| compound | case | method | remark | result |
|---|---|---|---|---|
| clean copper (111) surface | reaction MoO2Br2 → MoO2Br* + Br*, 0.88 nm² of surface per supercell | optB88-vdW//r2SCAN+rVV10 | r2SCAN+rVV10 missed its lab check on barriers; a structure isn't fully relaxed; an unconfirmed saddle | saddle-point energy relative to the isolated reactants -1.16 eV |
| dissociation of adsorbed CHCHCHCCH into adsorbed CHCHCHC and CH on the Si-terminated CoSi2(111) surface | - | harmonic transition-state theory on rev-vdW-DF2 | this method missed its lab check on barriers; the surface itself rearranges | log10 of the forward rate coefficient in s⁻¹ at 200 °C -8.5; log10 of the forward rate coefficient in s⁻¹ at 300 °C -4.7; log10 of the forward rate coefficient in s⁻¹ at 400 °C -2.0; log10 of the reverse reaction rate per site in s⁻¹ at unit coverages and 300 °C 7.9 |
| amorphous TiO2 with 4.1 OH/nm² | reaction HfCp2Cl2 → Hf(C5H5)2Cl* + Cl* (HfCp2Cl2 = dichlorobis(cyclopentadienyl)hafnium), 1.46 nm² of surface per supercell | HSE06-D3(BJ)//r2SCAN+rVV10 | r2SCAN+rVV10 missed its lab check on barriers; one patch of a glass that a learned potential made | reaction barrier from the adsorbed state 0.09 eV; saddle-point energy relative to the isolated reactants -1.57 eV |
| a-InZnO (In:Zn = 1:2) | Zn atom (bonded to 4 O; 3.05 Å from the defect) at interstitial H (charge -1; as H on metal; nearest metals Zn at 1.5 Å, In at 2.2 Å, Zn at 2.5 Å, In at 2.6 Å and Zn at 2.8 Å) | r2SCAN | not checked against measurements; a learned potential made the glass; usually not the lowest form at this charge; includes a lasting rearrangement of the glass; without the cell's charged background, about 0.2 eV higher per unit of positive charge; with the core hole its sign may differ | initial-state contribution to the Zn 1s binding energy shift from the average over Zn atoms in the defect-free film 0.23 eV; initial-state ΔBE(Zn 1s) vs. the same atom without the defect -0.17 eV |